compound, case, theory, remark, result
Ge_Ga with added H near the a-Al2O3/a-InGaZnO4 interface, 2.2 Å into the amorphous InGaZnO4 from interface 1, DFT (r2SCAN), one site in one model; this method missed its lab check, "O-H bond length, charge state +2 0.988 Å; ω_e of the O-H stretch, charge state +2 3277 cm⁻¹; anharmonic O–H stretching frequency, charge state +2 2955 cm⁻¹; harmonic vibrational frequency of the O-D stretch, charge +2 2385 cm⁻¹; anharmonic O–D stretching-mode wavenumber (q = +2) 2218 cm⁻¹"
"missing O atom with H added, near the boundary of amorphous Al2O3 on amorphous InGa3Zn2O8", 0.4 Å into the amorphous Al2O3 from interface 2, DFT (r2SCAN), one site in one model; the passivant doesn't stay bonded at the defect; this method missed its lab check, "O-H bond length, charge state +3 0.981 Å; ω_e of the O-H stretch, charge state +3 3445 cm⁻¹; anharmonic O–H stretching frequency, charge state +3 3191 cm⁻¹; harmonic vibrational frequency of the O-D stretch, charge +3 2508 cm⁻¹; anharmonic O–D stretching-mode wavenumber (q = +3) 2374 cm⁻¹"
"iron on gallium's site with extra hydrogen near the interface of amorphous SiO2 on amorphous InGaZnO4, model 2", 4.1 Å into the amorphous InGaZnO4 from interface 1, DFT (r2SCAN), one site in one model; this method missed its lab check, "O-H bond length, charge state +1 0.977 Å; ω_e of the O-H stretch, charge state +1 3474 cm⁻¹; anharmonic O–H stretching frequency, charge state +1 3202 cm⁻¹; harmonic vibrational frequency of the O-D stretch, charge +1 2529 cm⁻¹; anharmonic O–D stretching-mode wavenumber (q = +1) 2386 cm⁻¹"
V_O + 2 H near the a-HfO2/a-InGaZn4O7 interface, 1.0 Å into the amorphous HfO2 from interface 1, DFT (r2SCAN), one site in one model; the passivant doesn't stay bonded at the defect; the defect moves or rebonds away from this site; its depth differs with its charge; this method missed its lab check, "O-H bond length, charge state +4 1.010 Å; ω_e of the O-H stretch, charge state +4 2759 cm⁻¹; harmonic vibrational frequency of the O-D stretch, charge +4 2009 cm⁻¹; anharmonic O–D stretching-mode wavenumber (q = +4) 1697 cm⁻¹"
gaseous HOCO⁻, "singlet, anion of: hydroxyformyl radical", ωB97X-D3(BJ), -, r(O–H) 0.977 Å; r_min(C–O bond) 1.228 Å; longest C-O bond 1.447 Å
gaseous EtPO3H2⁺, "doublet, cation of: ethylphosphonic acid", ωB97X-D3(BJ), -, r(O–H) 0.973 Å
Si dangling bond (backed by two O and one Ge) with added OH near the interface of SiO2 on Ge(001), 1.1 Å into the amorphous SiO2 from interface 2, DFT (r2SCAN), one site in one model; this method missed its lab check, "O-H bond length, charge state 0 0.969 Å; ω_e of the O-H stretch, charge state 0 3632 cm⁻¹; anharmonic O–H stretching frequency, charge state 0 3402 cm⁻¹; harmonic vibrational frequency of the O-D stretch, charge 0 2644 cm⁻¹; anharmonic O–D stretching-mode wavenumber (q = 0) 2523 cm⁻¹"
O vacancy with added H near the interface of orthorhombic Hf0.5Zr0.5O2(100) on amorphous SiO2, 0.3 Å into the orthorhombic Hf0.5Zr0.5O2 from interface 1, DFT (r2SCAN), one site in one model; the passivant doesn't stay bonded at the defect; its depth differs with its charge; this method missed its lab check, "O-H bond length, charge state +3 0.983 Å; ω_e of the O-H stretch, charge state +3 3349 cm⁻¹; anharmonic O–H stretching frequency, charge state +3 3049 cm⁻¹; harmonic vibrational frequency of the O-D stretch, charge +3 2438 cm⁻¹; anharmonic O–D stretching-mode wavenumber (q = +3) 2280 cm⁻¹"
O dangling bond (backed by one Si) with added H near the interface of SiO2 on Si(001) (model 2), 3.8 Å into the amorphous SiO2 from interface 2, DFT (r2SCAN), one site in one model; this method missed its lab check, "O-H bond length, charge state 0 0.963 Å; ω_e of the O-H stretch, charge state 0 3749 cm⁻¹; anharmonic O–H stretching frequency, charge state 0 3547 cm⁻¹; harmonic vibrational frequency of the O-D stretch, charge 0 2729 cm⁻¹; anharmonic O–D stretching-mode wavenumber (q = 0) 2622 cm⁻¹"